Computed values

Within scalar-relativistic r2SCAN, a pair of neutral Te and Hg atoms in vacuum (lowest electronic state found, relative to the separate atoms) (remark: not checked against measurements) is found to have an interaction energy at a separation of 2.6 Å of -0.263 eV. Within optB88-vdW//rev-vdW-DF2, SiH3OCH(CH2N(CH3)2)(CH3)* → SiH2OCH(CH2N(CH3)2)(CH3)* + H* on the Si-terminated NiSi2(111) surface (remark: the same calculation in rev-vdW-DF2 missed its lab check; it probably has a faster way to split) is found to have an ETS − EIS, with the adsorbed reactant as initial state of 0.87 eV and a TS energy vs. gas-phase reactant of -0.15 eV. Within PBEsol ΔSCF on r2SCAN geometries, an O atom (bonded to 2 Si at 1.62 to 1.72 Å and 1 Mo at 2.42 Å; 2.3 Å into the amorphous SiO2 from the electrode's outer plane) in a stack of a-SiO2 between two Mo(110) contacts (1.8 extra O/nm²) (remark: atoms' shifts narrowly missed their lab check; one small model of the interface; the stack has a lower, rebuilt form; the shift's zero is unsure by a few tenths of an eV) is found to have a ΔEB(O 1s) relative to the a-SiO2 average taken 3–5.5 Å from the metal electrode of -0.03 eV, an O 1s ΔBE (initial state only, vs. the a-SiO2 average taken 3–5.5 Å from the metal) of 0.83 eV and an O 1s final-state shift vs. the mean BE in a-SiO2 at 3–5.5 Å from the metal of -0.86 eV. the reaction AsI3(g) + e⁻ → AsI2(g) + I⁻(g) was studied in B2GP-PLYP-D3(BJ)//ωB97X-D3(BJ) (remark: not checked against measurements), where its thermodynamic threshold (T = 0 K) equals -1.02 eV. CO* dissociation to C* and O* on Al3Ta(110) terminated by Al was studied in harmonic transition-state theory on optB88-vdW//rev-vdW-DF2 (remark: the same calculation in rev-vdW-DF2 missed its lab check on barriers), where its lg(k_fwd/s⁻¹) at 200 °C equals 5.3, its lg(k_fwd/s⁻¹) at 300 °C equals 6.5, its lg(k_fwd/s⁻¹) at 400 °C equals 7.3, its log10 of the reverse rate constant in s⁻¹ at 300 °C, per site at unit coverages equals -0.9 and its log10 of the probability of reaction per surface impingement from the gas at 300 °C equals -1.9. Within r2SCAN+rVV10, (cyclopentadienyl)tris(dimethylamido)hafnium adsorbed on a full inhibitor layer of butanoic acid (bound by nPrCOOH + OH* → C4H7O2* + H2O; 5.0 per nm²), less one molecule per cell, on amorphous HfO2 with 6.7 OH per nm² (1.19 nm² cell) (remark: one patch of a glass that a learned potential made) is found to have an interatomic distance of the closest molecule–inhibitor hydrogen–hydrogen pair of 2.07 angstrom, a vertical distance of the precursor's Hf above the undisturbed layer's highest heavy atom of 0.6 angstrom and an adsorbate net charge from Bader analysis of 0.02 e. Within a collision-limit estimate on r2SCAN-D4//PBE0-D3(BJ), the gas-phase reaction Sb(SiH3)3 → Sb(SiH3)2 + SiH3 (remark: not checked against measurements) is found to have a log₁₀ of the upper-bound high-pressure-limit rate coefficient in s⁻¹ at 200 °C of -7.1, a log₁₀ of the upper-bound high-pressure-limit rate coefficient in s⁻¹ at 300 °C of -2.6 and a log₁₀ of the upper-bound high-pressure-limit rate coefficient in s⁻¹ at 400 °C of 0.5. Within HSE06 on r2SCAN+rVV10 geometries, the ML PtSe2/ML Ga2S3 vdW heterostructure (Ga2S3 in the polar α-In2Se3 phase) (1×1 on 1×1 cells, the polar layer strained to fit, the polar layer's dipole towards PtSe2, which lies on its fourfold side) (remark: not checked against measurements) is found to have a valence band discontinuity (Ev of PtSe2 minus Ev of the polar layer) of 0.105 eV, a PtSe2 VBM with respect to the vacuum level below the polar layer of -7.543 eV, a CBO (PtSe2 CBM minus polar-layer CBM) of -0.511 eV and a lowest conduction-band energy of PtSe2 referred to the vacuum on the polar-layer side of the heterostructure of -5.577 eV. the gas-phase dissociation ZrHF2 → ZrHF + F was studied in CCSD(T)//ωB97X-D3(BJ) (remark: not checked against measurements), where its 0 K bond dissociation energy equals 7.02 eV. Within r2SCAN+rVV10, Sb ad-cluster of 2 atoms on Ru(0001) (lowest flat-lying form) is found to have a minimum Sb-Sb interatomic distance in the cluster of 3.34 angstrom, a d_min to surface Ru of 2.63 angstrom, a qB(cluster) of 0.38 e, a sum of the Hirshfeld spin moments of the cluster atoms of 0.0 Bohr magnetons and a binding energy of the cluster to the surface, relative to the free cluster in the same frozen geometry (positive if bound) of 8.26 eV. Within HSE06-D3(BJ)//r2SCAN+rVV10, MoCl5 adsorbed on a full inhibitor layer of acetic acid (bound by AcOH + NH2* → C2H3O2* + NH3; 4.3 per nm²), less one molecule per cell, on amorphous Si3N4 surface with 4.3 NH2 nm⁻² and 4.3 NH nm⁻² (1.16 nm² cell) (remark: not checked against measurements; one patch of a glass that a learned potential made; the slab has a lower form) is found to have an E_ads of the molecule (negative = bound) of -1.32 eV. Within GGA-PBEsol, random substitution of silicon by palladium in Pd2Si [P-62m] (5.8 per 100 lattice sites, or 17% of the Si sites) (remark: many defects may have changed form on relaxing) is found to have a DOS at EF of 0.39 states/(eV atom). a threefold-coordinated Ga with a dangling bond, bonded to two As and one O, near the interface of Al2O3 on the cation-terminated In0.5Ga0.5As(001) surface (0.5 Å into the In0.5Ga0.5As from interface 2, the lower cation-terminated (001) face of In0.5Ga0.5As against Al2O3, total charge 0, reaction: among the atoms of Ga• + HF, a step that breaks In-As, In-F, Al-O and O-H and forms Ga-F, In-H and Al-F) was studied in HISS (remark: one path at one site in one model; a more direct path may be much lower; the products have a lower arrangement; not checked against measurements), where its barrier height for the reverse reaction equals 0.36 eV. Within GGA-PBEsol, interstitial O at the Σ5 (310)[001] symmetric tilt grain boundary in L12 Al3Sc (0.95 solute atoms per nm²) (remark: not checked against measurements) is found to have a minimum E_seg with respect to an equivalent bulk Al3Sc site (negative if bound) of -0.84 eV. gaseous Ti(CF3)(OMe)3 was studied in PBE0-D3(BJ), where its electric dipole moment equals 4.77 D, its highest occupied molecular orbital (HOMO) energy equals -7.85 eV, its theoretical H-L gap equals 6.57 eV, its ZPE correction to the electronic energy equals 363.9 kJ mol⁻¹, its S°(298 K) equals 541 J/(mol K) and its harmonic ν̃ of the most intense IR band equals 1206 cm-1. One NH3 molecule in amorphous organosilicate dielectric (SiCOH) with a CH2 bridge fraction of 0.25 (model composition Si32C16O48H32) (at one cell's bottleneck, in a ring of 9 Si, 3 C and 6 O atoms, centred 2.07 Å from the nearest atom of the undisturbed glass, closest contact H to O 1.94 Å) was studied in transition-state theory on r2SCAN+rVV10 (remark: not checked against measurements; the glass is a bond-switching model; may hold only below about 10^4 Pa; uncertain by an order of magnitude or more; a real film may be far more permeable), where its log_10 of the 25 °C dilute-gas permeability through that cell, expressed in mol s⁻¹ m⁻¹ Pa⁻¹ equals -20.9. Within r2SCAN meta-GGA, an O atom (bonded to 3 Ga; 3.86 Å from the defect) (the higher in shift of 2 such) at interstitial H (charge -1; as H on metal; nearest metals Ga at 1.5 Å, In at 3.0 Å, In at 3.0 Å, Ga at 3.1 Å and Ga at 3.2 Å) in amorphous In-Ga mixed oxide with a molar In-to-Ga ratio of 1:2 (remark: not checked against measurements; a learned potential made the glass; usually not the lowest form at this charge; without the cell's charged background, about 0.2 eV higher per unit of positive charge; with the core hole its sign may differ) is found to have an O 1s XPS binding energy shift (initial-state approximation) referenced to the mean of all O sites in the defect-free film of 0.62 eV and an O 1s BE shift (initial state only, same atom, defective minus pristine) of 0.01 eV. a pair of neutral He and Mn atoms in vacuum (lowest electronic state found, spin-unrestricted) was studied in scalar-relativistic r2SCAN, where its ⟨S²⟩(R = 0.25 Å) equals 3.75, its ⟨S²⟩(R = 0.3 Å) equals 3.75, its ⟨S²⟩(R = 0.35 Å) equals 1.44, its ⟨S²⟩(R = 0.4 Å) equals 1.30, its ⟨S²⟩(R = 0.45 Å) equals 1.14 and its ⟨S²⟩(R = 0.5 Å) equals 1.01. gaseous GeCl3(NMe2)⁺ (doublet, cation of: trichloro(dimethylamino)germane) was studied in ωB97X-D3(BJ), where its E_ZPE equals 2.334 eV. N on O's site next to a vacancy of Al in theta-Al2O3 [C2/m] (charge +3, at a 3-fold site of O, Cs symmetry, atom: the defect's N, with 3 O as neighbours) was studied in r2SCAN meta-GGA, where its Einstein frequency along the stiffest axis (all other atoms fixed) equals 980 cm-1, its second-highest vibrational wavenumber from the single-atom partial Hessian (all other atoms frozen) equals 899 cm-1 and its Einstein wavenumber along the softest principal axis (all other atoms fixed) equals 583 cm-1. Within r2SCAN+rVV10, CH2 adsorbed on Si(100)-(2×1), with one H on each dimer atom (coverage 0.85 per nm², reacted: CH3 (with H from the surface, on Si)) (remark: not checked against measurements; other products may be lower) is found to have a reactive adsorption energy E_ads vs. gas-phase adsorbate (more negative = stronger binding) of -4.76 eV. Within r2SCAN+rVV10, the reaction SiMe2(nBu)(NMe2) → C8H20NSi* + H* (by C-H scission, with the H going to the surface's N; SiMe2(nBu)(NMe2) = butyl(dimethylamino)dimethylsilane) on clean TiN(100) (1.16 nm² cell) (remark: crowded by its periodic images) is found to have a QTAIM charge of the reacting Ti atom at the transition state of 1.86 e, a QTAIM charge of the reacting N atom at the transition state of -1.75 e, a QTAIM charge of the reacting C atom at the transition state of -1.18 e and a QTAIM charge of the reacting H atom at the transition state of 0.33 e. the N_O defect in a-In-Ga-Zn-O with a cation ratio of In:Ga:Zn = 1:3:2 (at an O site originally bonded to Ga at 1.84 Å, Zn at 1.88 Å, In at 2.22 Å) was studied in HSE06 hybrid DFT (remark: a learned potential made the glass; not checked against measurements, and a related check on crystals missed; one site in one model), where its energy of reaction of ½N2 with the oxygen vacancy of charge 0 to give a filled site of charge -1 (Fermi level at the bottom of the conduction band, negative if energetically favourable) equals -0.56 eV and its energy of reaction of ½N2 with the oxygen vacancy of charge +2 to give a filled site of charge -1 (Fermi level at the bottom of the conduction band, negative if energetically favourable) equals -1.40 eV. Within LAK + Boltzmann transport with a constant mean free path, Co2HfSi2 [I4/mmm] (r2SCAN structure) (remark: the same calculation in r2SCAN missed its lab check) is found to have a nH(295 K) from the magnitude of the mean Hall coefficient of 29.9 ×10²² cm⁻³ and a carrier Hall mobility normalised to a mean free path of 1 nm at 295 K of 0.157 cm²/(V s).